Simulation summary

Compound & Symmetry & Case & Theory & Remark & Result \\
\hline
4H-carborundum & - & v_C-Al_Si pair, 4H polytype, charge 0, spin 1/2, on the hexagonal site of C and the quasi-cubic site of Si, about Cs symmetry, nucleus: C with 4 Si at 1.87 to 1.89 Å, 4.88 Å from the atom with the most spin, mean of 2 alike & HSE06 & - & A_iso(¹³C) 19.6 MHz; ¹³C anisotropic hyperfine parameter b (A∥ = a + 2b) 2.63 MHz; integrated spin magnetization in the atom's Voronoi volume 0.029 electrons; atomic s spin population ρ_s (PAW sphere) 0.003 electrons; PAW-sphere p spin population of the atom 0.013 electrons \\
low quartz (silicon(IV) oxide) & - & C_O defect, charge 0, spin 1, about C1 symmetry, nucleus: C with 2 Si at 1.79 Å, part of the defect and with the most spin & HSE06 & - & A_iso(¹³C) 99.8 MHz; ¹³C anisotropic hyperfine parameter b (A∥ = a + 2b) -36.9 MHz; integrated spin magnetization in the atom's Voronoi volume 1.700 electrons; atomic s spin population ρ_s (PAW sphere) 0.057 electrons; PAW-sphere p spin population of the atom 0.803 electrons \\
wurtzite AlN & P63mc & C on N's site next to interstitial H, charge -1, spin 1/2, about Cs symmetry, nucleus: C with 1 H at 1.76 Å and 4 Al at 1.91 to 1.96 Å, part of the defect, 1.76 Å from the atom with the most spin & PBEsol on HSE06 geometries & this charge is never the stable one & A_iso(¹³C) 94.2 MHz; ¹³C anisotropic hyperfine parameter b (A∥ = a + 2b) 20.6 MHz; integrated spin magnetization in the atom's Voronoi volume 0.222 electrons \\
diamond (carbon) & - & C_i-C_i pair, charge +1, spin 1/2, about C2h symmetry, nucleus: C with 4 C at 1.51 to 1.55 Å, 2.13 Å from the atom with the most spin, mean of 4 alike & DD-PBE0 on HSE06 geometries & - & A_iso(¹³C) 31.3 MHz; ¹³C anisotropic hyperfine parameter b (A∥ = a + 2b) 4.11 MHz; integrated spin magnetization in the atom's Voronoi volume 0.030 electrons \\
m-hafnium dioxide & - & F_O-C_O pair, charge +2, spin 1/2, on the O site with 3 Hf at a mean 2.08 Å and the O site with 3 Hf at a mean 2.08 Å, about C1 symmetry, nucleus: C with 1 O at 1.45 Å and 2 Hf at 2.18 to 2.20 Å, part of the defect and with the most spin & DD-PBE0 on HSE06 geometries & - & A_iso(¹³C) 94.0 MHz; ¹³C anisotropic hyperfine parameter b (A∥ = a + 2b) 63.8 MHz; integrated spin magnetization in the atom's Voronoi volume 0.721 electrons \\
diamond cubic elemental silicon & No. 227 & Co_i-C_Si pair, charge 0, spin 1/2, about C2v symmetry, nucleus: C with 4 Si at 1.97 to 1.99 Å, part of the defect, 3.12 Å from the atom with the most spin & PBEsol on HSE06 geometries & - & A_iso(¹³C) -19.8 MHz; ¹³C anisotropic hyperfine parameter b (A∥ = a + 2b) 0.07 MHz; integrated spin magnetization in the atom's Voronoi volume -0.009 electrons \\
rock-salt magnesium monoxide & - & C_O defect, charge -1, spin 1/2, about D3d symmetry, nucleus: C with 6 Mg at 2.11 Å, part of the defect and with the most spin & DD-PBE0 on HSE06 geometries & - & A_iso(¹³C) 12.8 MHz; ¹³C anisotropic hyperfine parameter b (A∥ = a + 2b) 61.2 MHz; integrated spin magnetization in the atom's Voronoi volume 0.704 electrons \\
α-aluminium oxide & - & N_O-C_O pair, charge +2, spin 1/2, about C1 symmetry, nucleus: C with 1 N at 1.41 Å, 1 O at 1.49 Å and 3 Al at 2.14 to 2.26 Å, part of the defect and with the most spin & PBEsol on HSE06 geometries & - & A_iso(¹³C) 70.1 MHz; ¹³C anisotropic hyperfine parameter b (A∥ = a + 2b) 54.6 MHz; integrated spin magnetization in the atom's Voronoi volume 0.498 electrons \\